Simulation summary

A C atom (bonded to 2 H, O and C) of intact adsorbed BuOH on O-covered Mo(110) (0.50 ML, threefold sites, 2×1) (adsorbed at a surface density of 0.89 × 10¹⁴ per cm²) was studied in r2SCAN on r2SCAN+rVV10 geometries, where its Bader charge of C (ground state) equals 0.35 e, its Bader charge of C (with the core hole, counting its charge) equals -0.67 e and its adsorbate's gain of Bader electrons with the core hole (which overstates the charge transfer) equals 0.39.
Within r2SCAN on r2SCAN+rVV10 geometries, a C atom (in CH3Cl2Si; bonded to 3 H and Si) of reacted SiMeCl3 (split into CH3Cl2Si (on Ni) and Cl (on Al and Ni)) on clean NiAl(110) surface (adsorbed at a surface density of 1.08 × 10¹⁴ per cm²) (remark: other products may be lower) is found to have a Bader charge of C (ground state) of -0.77 e, a Bader charge of C (with the core hole, counting its charge) of -1.41 e and an adsorbate's gain of Bader electrons with the core hole (which overstates the charge transfer) of 0.63.
A C atom (in C3H8ClOSi; bonded to 3 H and C) of the adsorbed product of the step O-Si(nPr)Cl2* + H2O → O-Si(nPr)Cl(OH)* + HCl (earlier: Si(nPr)Cl3 binds at O-H and loses Cl as HCl) on non-crystalline SiO$_2$ carrying 4.1 OH per nm² of surface (adsorbed at a surface density of 0.69 × 10¹⁴ per cm²) was studied in r2SCAN on r2SCAN+rVV10 geometries (remark: one small patch, and a learned potential made the glass; the surface is metastable, as it has a lower form; the product may have lower forms), where its Bader charge of C (ground state) equals -0.01 e, its Bader charge of C (with the core hole, counting its charge) equals -1.07 e and its adsorbate's gain of Bader electrons with the core hole (which overstates the charge transfer) equals 0.04.
A C atom (in CO; bonded to O, and to 2 Ru and Al of the surface) of reacted Cr(CO)6 (split into C5CrO5 (on Al and Ru) and CO (on Al and Ru)) on clean RuAl(110) surface (adsorbed at a surface density of 1.00 × 10¹⁴ per cm²) was studied in r2SCAN on r2SCAN+rVV10 geometries (remark: other products may be lower), where its Bader charge of C (ground state) equals 0.55 e, its Bader charge of C (with the core hole, counting its charge) equals -0.12 e and its adsorbate's gain of Bader electrons with the core hole (which overstates the charge transfer) equals 1.10.
A C atom (bonded to H and 2 C, and to Ru of the surface) of intact adsorbed MgCp2 on Ru(0001)-(2×2) with 0.25 ML of O in hcp sites (adsorbed at a surface density of 0.99 × 10¹⁴ per cm²) was studied in r2SCAN on r2SCAN+rVV10 geometries (remark: partly dissociated, with a bond stretched by over 18%), where its Bader charge of C (ground state) equals -0.25 e, its Bader charge of C (with the core hole, counting its charge) equals -1.21 e and its adsorbate's gain of Bader electrons with the core hole (which overstates the charge transfer) equals 0.60.
Nitrogen incorporated on the oxygen sublattice next to carbon incorporated on the oxygen sublattice in ordered Hf$_{0.5}$Zr$_{0.5}$O$_2$ (#7) (polar orthorhombic phase, Hf and Zr in alternate (001) planes, charge -1, on the O site with 2 Hf at 2.12 to 2.24 Å and 2 Zr at 2.15 to 2.26 Å and the O site with 2 Zr at 2.04 to 2.16 Å and 1 Hf at 2.13 Å, atom: C with 1 N at 1.52 Å, 4 Zr at 2.21 to 2.88 Å and 2 Hf at 2.31 to 2.90 Å, part of the defect) was studied in DFT (r2SCAN), where its Bader charge of C (ground state) equals -1.02 e.
Within r2SCAN on r2SCAN+rVV10 geometries, a C atom (bonded to O and S, and to Ir of the surface) of intact adsorbed COS on Ir(111) (clean surface) (adsorbed at a surface density of 0.98 × 10¹⁴ per cm²) (remark: at best metastable, as a reacted form is lower) is found to have a Bader charge of C (ground state) of 0.55 e, a Bader charge of C (with the core hole, counting its charge) of -0.27 e and an adsorbate's gain of Bader electrons with the core hole (which overstates the charge transfer) of 1.02.
Within r2SCAN on r2SCAN+rVV10 geometries, a C atom (bonded to H and 2 C, and to Si of the surface) of intact adsorbed pyrrole on clean C54-TiSi$_2$(001) (adsorbed at a surface density of 0.64 × 10¹⁴ per cm²) (remark: the thin slab distorts; the surface is metastable, as it has a lower form) is found to have a Bader charge of C (ground state) of -0.55 e, a Bader charge of C (with the core hole, counting its charge) of -1.27 e and an adsorbate's gain of Bader electrons with the core hole (which overstates the charge transfer) of 0.53.
A C atom (in CH3; bonded to 3 H, and to Al of the surface; one of 2 alike) of reacted InMe3 (split into CH3In (on O) and 2 × CH3 (on Al)) on bare α-Al2O3(0001) (coverage 0.73 per nm²) was studied in r2SCAN on r2SCAN+rVV10 geometries (remark: other products may be lower), where its Bader charge of C (ground state) equals -0.67 e, its Bader charge of C (with the core hole, counting its charge) equals -1.34 e, its adsorbate's gain of Bader electrons with the core hole (which overstates the charge transfer) equals 0.18 and its range of the initial-state C 1s shifts over the like atoms (highest less lowest) equals 0.20 eV.
A C atom (bonded to 3 H and Al; one of 2 alike) of intact adsorbed AlMe2Cl on Si(100)-2×1 surface saturated with H–Si–Si–NH$_2$ dimers, all oriented the same way within a row (adsorbed at a surface density of 0.85 × 10¹⁴ per cm²) was studied in r2SCAN on r2SCAN+rVV10 geometries, where its Bader charge of C (ground state) equals -0.70 e, its Bader charge of C (with the core hole, counting its charge) equals -1.37 e, its adsorbate's gain of Bader electrons with the core hole (which overstates the charge transfer) equals 0.08 and its range of the initial-state C 1s shifts over the like atoms (highest less lowest) equals 0.08 eV.
A C atom (in C2H6In; bonded to 3 H and In; one of 2 alike) of the adsorbed product of the step InMe3 → InMe2* + Me* on bare Rh(111) (coverage 1.01 per nm²) was studied in r2SCAN on r2SCAN+rVV10 geometries (remark: the product may have lower forms), where its Bader charge of C (ground state) equals -0.41 e, its Bader charge of C (with the core hole, counting its charge) equals -1.21 e, its adsorbate's gain of Bader electrons with the core hole (which overstates the charge transfer) equals 0.59 and its range of the initial-state C 1s shifts over the like atoms (highest less lowest) equals 0.13 eV.
A C atom (in C6H18N3Ti; bonded to 3 H and N; one of 6 alike) of the adsorbed product of the step O-H* + Ti(NMe2)4 → O-Ti(NMe2)3* + HNMe2 on hydroxylated (001) surface of anatase TiO$_2$ with 4.7 terminal OH groups per nm² (adsorbed at a surface density of 0.78 × 10¹⁴ per cm²) was studied in r2SCAN on r2SCAN+rVV10 geometries (remark: the real surface's full reconstruction is left out; the product may have lower forms), where its Bader charge of C (ground state) equals 0.36 e, its Bader charge of C (with the core hole, counting its charge) equals -0.76 e, its adsorbate's gain of Bader electrons with the core hole (which overstates the charge transfer) equals 0.09 and its range of the initial-state C 1s shifts over the like atoms (highest less lowest) equals 0.07 eV.